Formula & Space group & System & Functional & Result \\
\hline
BeZnSe$_{2}$ & #156 & -3% axial strain in the [0001] direction & LDA & calculated bandgap 2.20 eV \\
Y$_{3}$AlN$_{4}$ & #160 & - & BLYP & average volume per atom 17.0 Å^3/atom \\